DFT results

gaseous Ni(CO)3(PMe3), name: tricarbonyl(trimethylphosphine)nickel by PBE0-D3(BJ)//ωB97X-D3(BJ) (remark: not checked against measurements; the double hybrid and the other functionals disagree; the ion is at best metastable) → E(neutral) − E(anion) at the anion's equilibrium geometry 0.60 eV
the gas-phase dissociative ionization e⁻ + C2F5CH=CH2 → CF3CFCHCH2⁺ + F + 2 e⁻, parent molecule: 3,3,4,4,4-pentafluoro-1-butene by r2SCAN-D4//ωB97X-D3(BJ) → 0 K thermochemical threshold energy 12.76 eV
the reaction chain-C6* → 2 CCC* on Al/Sc-terminated Al3Sc(111), chain-C6: a chain of bare carbon atoms by RPBE//rev-vdW-DF2 → intrinsic activation energy of the surface step, from the adsorbed reactant 1.54 eV
non-crystalline Ga-Zn oxide of metal composition Ga:Zn = 2:1, O atom (bonded to 2 Ga and 1 Zn; 2.62 Å from the defect) at an O vacancy (charge 0; the missing O was bonded to 3 Ga; nearest metals Ga at 1.6 Å, Ga at 1.7 Å, Ga at 2.4 Å, Ga at 2.8 Å and Zn at 3.1 Å) by HSE06 on r2SCAN geometries (remark: such values missed their lab check; a learned potential made the glass; includes a lasting rearrangement of the glass) → ¹⁷O quadrupole coupling constant (C_Q) 5.39 MHz
CoSi₂(111) slab with one S atom substituted at the Co site 0.7 Å below its Si-terminated surface, S relaxes off the site by BEEF-vdW on rescaled rev-vdW-DF2 geometries (remark: the same calculation in rev-vdW-DF2 missed its lab check on pure metals; the thin clean slab is slightly more stable with its upper planes slid) → substitutional incorporation energy of S from H₂S gas, with H₂ released and the displaced Co placed in ferromagnetic solid Co 0.58 eV, energy of segregation from the corresponding site 3.8 Å deep to this site (negative if favorable) -1.61 eV
Si vacancy near the interface of SiO2 on the polar faces of 4H-SiC (model 4), 3.8 Å into the 4H-SiC from interface 2, the C face, (000-1), of 4H-SiC against SiO2, at a site bonded to 4 C by HSE (remark: one site in one model; this method missed its lab check) → isotropic C1̄3 hyperfine coupling of the atom with the most spin at charge state -2 64.4 MHz
amorphous InGaZnO₄ (a-InGaZnO₄), O atom (bonded to 1 In, 1 Ga and 1 Zn at 1.80 to 2.06 Å), defect-free, quenched sample 3 by HSE06 on r2SCAN geometries (remark: such values missed their lab check; a learned potential made the glass) → ¹⁷O quadrupole coupling constant (C_Q) 5.77 MHz
an isolated pair of neutral In and Ba atoms, lowest electronic state found by scalar-relativistic r2SCAN → energy of the highest occupied orbital at an internuclear distance of 1.4 Å -2.96 eV, energy of the highest occupied orbital at an internuclear distance of 1.5 Å -2.93 eV, energy of the highest occupied orbital at an internuclear distance of 1.6 Å -2.88 eV, energy of the highest occupied orbital at an internuclear distance of 1.8 Å -2.74 eV, energy of the highest occupied orbital at an internuclear distance of 2 Å -2.57 eV, energy of the highest occupied orbital at an internuclear distance of 2.2 Å -2.40 eV
wet chemical oxidation of the Si-Si bond of Si(SiH₃)₂(OH)-SiH₃ (Si cluster model) with aqueous H₂O₂, 1 further explicit water, etchant at 1 mol/L, multistep oxidation by DLPNO-CCSD(T)/CBS//B3LYP-D4 plus ωB97M-V/SMD solvation (remark: this method missed its lab check; the change with temperature is unreliable) → log10 k (Eyring, per bond, k in s⁻¹, 80 °C, 1 M etchant) -7.5
Cl⁻ + HfF₂⁺ ion-pair channel of gas-phase HfF₂Cl under electron impact by CCSD(T)//ωB97X-D3(BJ) (remark: not checked against measurements) → 0 K thermochemical threshold energy 9.24 eV
the gas-phase reaction CoCp(cod) + H2 → CoH(cod) + CpH, cod: 1,5-cyclooctadiene by PBE0-D3(BJ) (remark: not checked against measurements; the products need a change of spin; oxidative addition wasn't searched) → one-step barrier height in enthalpy at 298 K with respect to the free reactants 204.2 kJ/mol, activation entropy at 298 K and 1 bar for a single step, relative to separated reactants -104 J/(mol K)
pristine (1̄11) facet of monoclinic-phase ZrO₂, ordered monolayer of the alcohol C18H38O (R-OH → RO* + H*, R = octadecyl, H* on a surface anion), 2.25 molecules per nm², 1 per cell by BEEF-vdW on rev-vdW-DF2 geometries (remark: this kind of calculation missed its lab check; such changes were mostly too negative) → ΔWF upon coating (vacuum-level offset, band bending not included) -0.47 eV
dissociation step *CHOH → *CH + *OH on the (0001) facet of Ti₅Si₃ terminated by both Si and Ti by harmonic transition-state theory on RPBE//rev-vdW-DF2 (remark: its magnetic state may differ from rev-vdW-DF2's; the program warned about an electronic state) → log10 of the rate constant of the forward reaction in s⁻¹ at 200 °C 12.5, log10 of the rate constant of the forward reaction in s⁻¹ at 300 °C 12.6, log10 of the rate constant of the forward reaction in s⁻¹ at 400 °C 12.7
Al₂O₃/Al₀.₂₅Ga₀.₇₅N(0001) interface with a nearby oxygen vacancy, 3.2 Å into the amorphous Al2O3 from interface 2, the N face, (000-1), of Al0.25Ga0.75N against Al2O3, at a site bonded to 3 Al by HSE (remark: one site in one model; includes a wider rearrangement of the stack; not converged with the cell's size; a lower structure may be missing; this method missed its lab check; includes rebonding) → vertical transition level relative to the valence band maximum of Al₀.₂₅Ga₀.₇₅N, q = +1 → +2 1.21 eV, E_rel (q: +1 → +2, after the vertical transition) 1.61 eV, offset ΔQ of the potential energy minima in the configuration coordinate diagram, +2/+1 13.2 amu^½ Å
a free-standing (111) film of 5 cation layers cut from rhombohedral (R3) HfO2, indexed on a 5.1 × 5.1 × 5.1 Å cell, with 4 H2O taken up on each face per 44 Å² cell, faces named by its polarization as cut by one-shot HSE06 on r2SCAN+rVV10 orbitals and geometries (remark: not checked against measurements; the film left that phase as it relaxed, and what it became depends on the search; some molecules are loosely bound and turn easily; sensitive to the arrangement of H; the k-mesh can miss a band edge) → IP of the P+ surface 7.77 eV, ionization energy (IE) at the face with negative polarization charge 6.30 eV
substitutional rhodium on an titanium site in a-Ti₄₇N₃₃O₂₀, mean over sites by RPBE on r2SCAN geometries (remark: not checked against measurements; a learned potential made the glass; some hops don't start from their lowest state; sites were chosen for an easy hop of the host's atom) → defect-pair binding energy with a neighbouring V_Ti (positive: attractive, negative: repulsive) -0.34 eV, activation barrier for a jump into an adjacent vacant Ti site 0.67 eV, difference in vacancy-mediated diffusion activation energy from Ti self-diffusion, taken as barrier difference less vacancy binding energy 0.06 eV
polar orthorhombic (Pca21) HfO2 with Ce on 6.25% of the cation sites, with the dopants filling adjacent cation planes in turn, normal to the polar phase's b axis, stress-free, Hf30Ce2O64 cell, single domain, axis 1 the long one and 3 along the polarization as counted from fluorite by HSE (remark: not checked against measurements) → elastic constant C11 367 GPa, elastic constant C22 414 GPa, elastic constant C33 405 GPa, elastic constant C23 134 GPa, elastic constant C13 107 GPa, elastic constant C12 144 GPa
NH₂/H-terminated AlN(101̄0) (one NH₂ on each top-layer Al, one H on each top-layer N), surface N atom (bonded to 2 H and Al, and to Mo of the adsorbate; 0.1 Å above the adsorbate-free surface's top heavy atom) beside the adsorbed product of the step N-H* + MoO2Cl2 → N-MoO2Cl* + HCl, coverage 1.08 per nm² by PBEsol ΔSCF on r2SCAN+rVV10 geometries (remark: its lab check passed, but had no case like this; the product may have lower forms) → EB(N 1s) (adsorbate-free surface E_vac = 0, calibrated to one experimental line) 402.71 eV, EB(N 1s) − EB(substrate N 1s) 1.76 eV
non-crystalline In-Ga oxide of metal composition In:Ga = 1:5, Ga atom (bonded to 5 O; to 4 O without the defect; 3.24 Å from the defect) at an O vacancy (charge +2; the missing O was bonded to 3 Ga; nearest metals Ga at 2.0 Å, Ga at 2.2 Å, Ga at 2.3 Å, Ga at 3.2 Å and Ga at 3.9 Å) by r²SCAN (remark: such values missed their lab check; a learned potential made the glass; the sign means little, as η is near 1) → ⁷¹Ga quadrupolar coupling constant C_Q -18.6 MHz, quadrupolar asymmetry parameter ηQ 0.93
the product complex of the gas-phase ligand exchange RhCl(PF3)2 + AlH3 → RhH(PF3)2 + AlH2Cl, singlet by PBE0-D3(BJ)//ωB97X-D3(BJ) (remark: not checked against measurements) → enthalpy at 298 K with respect to the infinitely separated reactants -286.9 kJ/mol
hydroxylated wurtzite ZnO(0001), with 5.6 bridging OH per nm², reaction O-H* + MoO2Cl2 → O-MoO2Cl* + HCl (first ligand exchange), 1.08 nm² cell by transition-state theory on ωB97M-V//r2SCAN+rVV10 (remark: r2SCAN+rVV10 missed its lab check on barriers; a higher saddle may lie on the way; a more strongly bound state lies off this path; other bonds change too; the polar slab has an unscreened field; the products lie above the transition state) → lg(k/s⁻¹), adsorbed state → TS, at 100 °C -5.6, lg(k/s⁻¹), adsorbed state → TS, at 200 °C -1.5, lg(k/s⁻¹), adsorbed state → TS, at 300 °C 1.1, lg(k/s⁻¹), adsorbed state → TS, at 400 °C 3.0
bare TiN(100), reaction [C4H9S]* + MoF6 → F* + [C4H9S]MoF5* at a full inhibitor layer of butanethiol (bound by BuSH → C4H9S* + ½ H2; 5.6 per nm²), 1.78 nm² cell, gas at 10 Pa by transition-state theory on optB88-vdW//r2SCAN+rVV10 (remark: not checked against measurements; from a constrained structure, not a true saddle; in the adsorbed product the ligand only bridges to the surface; its electronic state is in doubt; other bonds change too; the adsorbed precursor is ionized, so this holds only at about one per cell; the reference layer relaxed to a lower form; the top may be a constrained point on the way into the layer; with estimated vibrations) → log10 of the site-normalized net reaction rate in s⁻¹ at 250 °C, with competing channels neglected -9.7, log10 of the site-normalized net reaction rate in s⁻¹ at 400 °C, with competing channels neglected -7.5, log10 of the site-normalized net reaction rate in s⁻¹ at 550 °C, with competing channels neglected -8.2
the gas-phase dissociative electron attachment e⁻ + TaH2Cl → TaH2 + Cl⁻ by B2GP-PLYP-D3(BJ)//ωB97X-D3(BJ) (remark: not checked against measurements; a ground state's spin is unsure) → 0 K thermochemical threshold energy 1.80 eV
gas-phase dissociative electron attachment e⁻ + SiMe2Br2 → SiMe2Br + Br⁻ by B2GP-PLYP-D3(BJ)//ωB97X-D3(BJ) (remark: not checked against measurements) → 0 K thermochemical threshold energy 0.87 eV